{"formula": "freestanding (100)-oriented nonpolar Pbcn Hf0.5Zr0.5O2 thin film with a thickness of 6 cation layers", "case": "Miller indices referred to a 4.9 × 5.7 × 5.2 Å cell, alternating Hf and Zr planes, 1 O replaced by NH per 30 Å² cell on each surface", "xc": "HSE06 on r2SCAN+rVV10 geometries", "remark": "not checked against measurements", "energy of the parent bulk crystal relative to the bulk monoclinic (P21/c) phase [meV per cation]": 84.1}
{"formula": "freestanding polar orthorhombic (Pmn2_1) HfO2 (101) slab with 6 cation layers", "case": "a × b × c = 3.4 × 5.1 × 3.8 Å for indexing, each face covered with 2 H2O per 26 Å² surface cell, faces identified by the polarization of the as-cut slab", "xc": "LDA on r2SCAN+rVV10 geometries", "remark": "not checked against measurements", "energy of the parent bulk crystal relative to the bulk monoclinic (P21/c) phase [meV per cation]": 101.0}
{"formula": "freestanding (010)-oriented nonpolar Pbcn ZrO2 thin film with a thickness of 6 cation layers", "case": "Miller indices referred to a 5.0 × 5.6 × 5.2 Å cell, 1 H2O adsorbed per 26 Å² surface cell on each side", "xc": "one-shot HSE06 on r2SCAN+rVV10 orbitals and geometries", "remark": "not checked against measurements", "energy of the parent bulk crystal relative to the bulk monoclinic (P21/c) phase [meV per cation]": 108.6}